Task: estimate the PET-MAD, by classical dynamics result for Mg7Pt23Au4 (Cmmm) (temperature: 1200).
Answer: average linear CTE (300–1200 K, MD with a universal MLIP) 15.4 10⁻⁶/K

Q: What does PET-MAD, by classical dynamics give for Lu₆Os₆Ga₁₆Si (Fm3̄m) (temperature: 1200)?
A: The average linear CTE (300–1200 K, MD with a universal MLIP) is 13.1 10⁻⁶/K.

Q: What does PET-MAD, by classical dynamics give for Nb₅Ni₆Sn₆ (Cm) (temperature: 1200)?
A: The average linear CTE (300–1200 K, MD with a universal MLIP) is 8.7 10⁻⁶/K.

Q: What does PET-OMat, by classical dynamics give for Zr₆Ni₇Sn₆ (C222) (temperature: 1200)?
A: The average linear CTE (300–1200 K, MD with a universal MLIP) is 11.8 10⁻⁶/K.